compound, space group, system, theory, remark, result
Al1 Ir1, "Pm-3m, No. 221", Cu substitutional on Al (Cu_{Al}), r²SCAN + defect scattering theory, not checked against measurements; may not be converged with the cell's size; spin-orbit coupling would change it, specific residual resistivity (dilute limit) 7.85 μΩ cm per at.%
isolated O⁰–Ir⁰ atom pair, -, "lowest electronic state found, classical scattering, repulsive part of the potential, O projectile on a stationary Ir target, lab-frame energy", scalar-relativistic r²SCAN, not checked against measurements, −(1/N)(dE/dx)_n at E = 108 eV 42.4 eV Å²; −(1/N)(dE/dx)_n at E = 325 eV 80.8 eV Å²; −(1/N)(dE/dx)_n at E = 1083 eV 145 eV Å²; −(1/N)(dE/dx)_n at E = 3250 eV 212 eV Å²